Calculated properties

Formula & System & Theory & Remark & Ru 3d5/2 binding energy shift relative to the substrate peak [eV] \\
\hline
clean RuAl(110) & surface Ru atom (bonded to 6 Al and 4 Ru, and to Cl and Al of the adsorbate; 0.1 Å above the adsorbate-free surface's top heavy atom) beside reacted AlMeCl2 (split into CH3AlCl (on Ru) and Cl (on Al and Ru)), θ = 1.00 nm⁻² & RPBE ΔSCF on r2SCAN+rVV10 geometries & its lab check passed, but had no case like this; other products may be lower & 0.13 \\